GGA-PBEsol predicts that Ta5Sb4 (space group I4/m) (r2SCAN structure) has a ⟨v$_F$⟩ of 4.12 ×10⁵ m/s. HSE06 hybrid DFT predicts that Zr5AlSn3 (space group P63/mcm) (r2SCAN structure) has a ⟨v$_F$⟩ of 4.02 ×10⁵ m/s. r2SCAN meta-GGA predicts that shandite-type Pd$_3$Pb$_2$Se$_2$ (DFT-r2SCAN optimised crystal structure) has a ⟨v$_F$⟩ of 3.77 ×10⁵ m/s. r2SCAN meta-GGA gives Sc$_2$Ni$_2$In (space group P4/mbm, No. 127) (DFT-r2SCAN optimised crystal structure) a ⟨v$_F$⟩ of 4.35 ×10⁵ m/s. LAK gives TlCu$_2$Se$_2$ (space group I4/mmm, No. 139) (DFT-r2SCAN optimised crystal structure) a ⟨v$_F$⟩ of 4.09 ×10⁵ m/s. GGA-PBEsol predicts that 1T-CoTe$_2$ (DFT-r2SCAN optimised crystal structure) (remark: without dispersion, so weakly bound layers or chains may lie too far apart) has a ⟨v$_F$⟩ of 5.87 ×10⁵ m/s. HSE06 hybrid DFT gives Lu$_2$Cu$_2$In (space group P4/mbm, No. 127) (DFT-r2SCAN optimised crystal structure) a ⟨v$_F$⟩ of 5.75 ×10⁵ m/s. r2SCAN meta-GGA gives La$_3$GaBr$_3$ (space group Pm$\bar{3}$m, No. 221) (DFT-r2SCAN optimised crystal structure) (remark: without dispersion, so weakly bound layers or chains may lie too far apart) a ⟨v$_F$⟩ of 5.50 ×10⁵ m/s.